Crystal  Symmetry  Case  Functional  Remark  Result
β-gallium oxide  -  H-vacancy pair (H_i–v_Ga), charge state -2, three Ga sites with 4, 4 and 4 O neighbours at 1.84–1.87, 1.84–1.87 and 1.84–1.87 Å respectively  DFT (r2SCAN)  such values missed their lab check, which had only other elements  initial-state Ga 2p binding-energy shift from the perfect crystal (one atom 1.0 Å from the defect's centre) -0.75 eV; initial-state Ga 2p binding-energy shift from the perfect crystal (one atom 2.3 Å from the defect's centre) -1.11 eV; initial-state Ga 2p binding-energy shift from the perfect crystal (one atom 5.6 Å from the defect's centre) -0.36 eV
wurtzite gallium nitride  -  O interstitial, charge state 0  DFT (r2SCAN)  such values missed their lab check, which had only other elements  initial-state Ga 2p binding-energy shift from the perfect crystal (one atom 1.8 Å from the defect's centre) 0.00 eV; initial-state Ga 2p binding-energy shift from the perfect crystal (one atom 1.9 Å from the defect's centre) -0.03 eV; initial-state Ga 2p binding-energy shift from the perfect crystal (mean over 2 atoms 2.7 Å from the defect's centre) -0.10 eV; initial-state Ga 2p binding-energy shift from the perfect crystal (mean over 2 atoms 2.9 Å from the defect's centre) -0.02 eV; initial-state Ga 2p binding-energy shift from the perfect crystal (one atom 3.5 Å from the defect's centre) 0.04 eV
cubic gallium arsenide  -  O interstitial, charge state 0  DFT (r2SCAN)  such values missed their lab check, which had only other elements; one k-point can split like atoms by about 0.3 eV  initial-state Ga 2p binding-energy shift from the perfect crystal (one atom 4.2 Å from the defect's centre) 0.05 eV; initial-state Ga 2p binding-energy shift from the perfect crystal (one atom 5.0 Å from the defect's centre) -0.21 eV
monoclinic IGZO  P2/m  Mg-Ga pair (Mg_Zn–Ga_Zn), +1 charge state, Ga and Zn arranged in ordered rows  DFT (r2SCAN)  such values missed their lab check, which had only other elements  initial-state Ga 2p binding-energy shift from the perfect crystal (one atom 1.7 Å from the defect's centre) 0.61 eV; initial-state Ga 2p binding-energy shift from the perfect crystal (one atom 2.8 Å from the defect's centre) 0.56 eV; initial-state Zn 2p binding-energy shift from the perfect crystal (one atom 3.6 Å from the defect's centre, the lower in value of 2 sorts there) 0.36 eV; initial-state Zn 2p binding-energy shift from the perfect crystal (one atom 3.6 Å from the defect's centre, the higher in value of 2 sorts there) 0.47 eV; initial-state Ga 2p binding-energy shift from the perfect crystal (one atom 4.3 Å from the defect's centre, the lower in value of 2 sorts there) 0.29 eV; initial-state Ga 2p binding-energy shift from the perfect crystal (one atom 4.3 Å from the defect's centre, the higher in value of 2 sorts there) 0.50 eV
cubic gallium phosphide  -  O-on-P substitution, charge state -1  DFT (r2SCAN)  such values missed their lab check, which had only other elements  initial-state Ga 2p binding-energy shift from the perfect crystal (one atom 3.8 Å from the defect's centre) -0.29 eV; initial-state P 2p binding-energy shift from the perfect crystal (mean over 2 atoms 3.8 Å from the defect's centre) -0.15 eV; initial-state Ga 2p binding-energy shift from the perfect crystal (mean over 2 atoms 4.0 Å from the defect's centre) -0.35 eV; initial-state P 2p binding-energy shift from the perfect crystal (mean over 2 atoms 4.1 Å from the defect's centre, the lower in value of 2 sorts there) -0.40 eV; initial-state P 2p binding-energy shift from the perfect crystal (one atom 4.1 Å from the defect's centre, the higher in value of 2 sorts there) -0.21 eV; initial-state P 2p binding-energy shift from the perfect crystal (one atom 4.6 Å from the defect's centre) -0.46 eV